Simulation summary

Within GGA-PBE, RuCo5Ni (space group Cm) (uniaxial strain ∥ [010]: +2.4%, transverse dimensions constant) is found to have an average nearest-neighbor distance ⟨dNN⟩ of 2.502 angstrom, a shortest center-to-vertex distance in the Ni coordination polyhedron of 2.497 angstrom and a d_max from Ni to its first coordination shell of 2.589 angstrom.